DFT results

HgBe₃S₂Se₂ [Fmm2, No. 42] by r2SCAN+D3(BJ) → electron band mass 0.30 m₀
AgMgLiTe₂ [I4̄m2, No. 119] by r²SCAN → electron band mass 0.17 m₀
Sn₃HfS₄Se₄ [P3m1, No. 156] by HSE06+D3(BJ) → electron band mass 0.41 m₀
BeInAlSeS3 [P1] by r2SCAN+rVV10 → electron band mass 0.27 m₀
Au₂MgSiSSe₃ [Cm, No. 8] by LDA (remark: doubtful: the gap is so narrow that the bands may be inverted) → electron band mass 0.19 m₀
In3GaSbAs3 [R3m] by HSE06 → electron band mass 0.02 m₀
ZrHf₂S₆ [Cm, No. 8] by r²SCAN → electron band mass 0.62 m₀
Al₃N₂P [P31m, No. 157] by r²SCAN → electron band mass 0.26 m₀
NbCaSbO₆ [Cm, No. 8] by PBEsol → electron band mass 0.71 m₀
Al6TeO12 [R-3] by HSE06 → electron band mass 0.52 m₀
ordered Ba₀.₂₅Sr₀.₇₅Te [Cmmm, No. 65] by PBEsol (remark: doubtful) → electron band mass 0.34 m₀
ordered TlGaS₀.₅Se₁.₅ [R3m, No. 160] by HSE06+D3(BJ) → electron band mass 0.11 m₀
MgSnZn2Te4 [I-4] by BEEF-vdW → electron band mass 0.33 m₀
Zn₃Ca₂O₅ [R3m, No. 160] by OFR2 → electron band mass 0.24 m₀
Lu4Al3N7 [R3m] by HISS → electron band mass 0.34 m₀
Sc4AlIn3O12 [P-1] by PBEsol → electron band mass 0.47 m₀
YTeI [Pmmn, No. 59] by r2SCAN+rVV10 (remark: doubtful) → electron band mass 0.75 m₀
LuHfNO2 [I212121] by PBEsol → electron band mass 0.48 m₀
Ga₂SeTe₂ [Cc, No. 9] by r2SCAN+D3(BJ)-ATM → electron band mass 0.31 m₀
NbLu₃O₇ [Cmcm, No. 63] by r2SCAN+D3(BJ)-ATM (remark: doubtful) → electron band mass 2.26 m₀
YInSc₃N₅ [R3m, No. 160] by r²SCAN → electron band mass 0.39 m₀
AgCsTe [P6̄m2, No. 187] by PBEsol → electron band mass 0.08 m₀
RbLaPbF6 [P3] by r2SCAN+rVV10 (remark: doubtful) → electron band mass 2.00 m₀
PdCs₂Cl₄ [P4/mmm, No. 123] by optB88-vdW (remark: doubtful) → electron band mass 1.25 m₀
K2SnZn2Te4 [C2/m] by PBEsol+U (remark: doubtful) → electron band mass 0.42 m₀
ordered Mg₀.₅Cd₀.₂₅Zn₀.₂₅Se [P4̄2m, No. 111] by PBEsol → electron band mass 0.13 m₀
Sc₂MgSiO₆ [R3̄, No. 148] by SCAN+rVV10 → electron band mass 1.84 m₀
Sr₂TeF₂ [I4/mmm, No. 139] by r²SCAN (remark: doubtful) → electron band mass 0.50 m₀
HfScNO₂ [I2₁2₁2₁, No. 24] by r²SCAN → electron band mass 0.66 m₀
AlGaBaTe₄ [P4/nbm, No. 125] by PBEsol → electron band mass 0.24 m₀
ordered Ga₀.₅Al₀.₅BN₂ [R3m, No. 160] by rev-vdW-DF2 → electron band mass 0.42 m₀
ordered W₀.₅Mo₀.₅SSe [P6̄m2, No. 187] by BEEF-vdW → electron band mass 0.45 m₀